Mg2TiO4 in P4122; r²SCAN; volume 10.7 Å³/atom
tetragonal CoSn₄ in P4/nbm, No. 125, ε_biax = +1% in the (001) plane; GGA-PBEsol; volume 22.0 Å³/atom